First-principles data

Crystal  Symmetry  System  Method  Remark  Formation energy [eV per atom]  experiment
TaTiC2  P4/mmm  -  PET-MAD-S 1.6 (machine-learned potential)  -  -0.9  -
Sn2Ge2AsS2Cl  Pm  -  DFT-LDA  -  -0.4  -
GeSe2 (germanium diselenide)  P-3m1  -  DFT (PBE)  doubtful: it includes the strain energy of another functional's geometry  -0.1  GeSe2 (phase not stated): formation enthalpy = -90 kJ/mol, or -0.311 eV/atom (298 K)
ordered CdTe0.75S0.25  P-43m  -  SevenNet-l3i5 (machine-learned potential)  -  -0.5  -
W3TeS5  -  sheet  DFT (PBEsol)  -  -0.8  -
GeBiSbTe4  R3m  -  DFT-LDA  doubtful: it includes the strain energy of another functional's geometry  -0.1  -
Mg2Zn2S3Te  Amm2  -  DFT-LDA  -  -1.0  -
ordered FeSn0.5Ge0.5  P-6m2  -  PET-OMat-S (machine-learned potential)  -  0.0  -
Co2Pd2Ag5Sn3  P3m1  -  DFT (PBEsol)  -  0.0  -
Ga3AsPN  P2_1  -  r2SCAN+rVV10  doubtful: it includes the strain energy of another functional's geometry  -0.4  -
moganite (silica)  -  -  AM05  doubtful: it includes the strain energy of another functional's geometry  -2.6  SiO2 (α): formation enthalpy = -910.7 kJ/mol (single crystal, 298.15 K, calorimetry)
Si3CGe2  P3m1  -  DFT (PBE)  doubtful: it includes the strain energy of another functional's geometry  0.3  -